GGA-PBEsol run on Si(111) with 100% of its topmost atoms present as Si–H (one H each), band of the bend of SiH bonded to three Si (2 modes per cell) at the reacting site before the step Si-H* + HfCl4 → Si-HfCl3* + HCl, cell area 1.2 nm² (remark: not checked against measurements; rough, from few k-points) finished: absolute IR intensity A per cell (E ∥ surface, both directions summed) = 620 km/mol
GGA-PBEsol run on hydroxylated α-cristobalite SiO2(101) (single silanols, 4.9 OH/nm²), band of the C-C stretch of CH bonded to two C and Hf (mixed with the skeletal bend at HfH bonded to five C, N and O; the lower in wavenumber of 2 such; one mode per cell) at the reacting site after the step O-Hf(C5H5)(NMe2)2* → O-HfH(C5H5)(NMe2)* + MeN=CH2 (earlier: HfCp(NMe2)3 binds at O-H and loses NMe2 as HNMe2), cell area 1.6 nm² (remark: not checked against measurements; the product may have lower forms; rough, from few k-points) finished: absolute IR intensity A per cell (E ∥ surface, both directions summed) = 0.1 km/mol
GGA-PBEsol run on β-Si3N4(0001) with 6.0 NH2 and 6.0 NH per nm², band of the rock of NH2 bonded to Si (5 modes per cell) at the reacting site before the step N-H* + Hf(NMe2)4 → N-Hf(NMe2)3* + HNMe2, 1.5 nm² cell (remark: not checked against measurements) finished: IIR per cell (E ⊥ surface) = 2.8 km/mol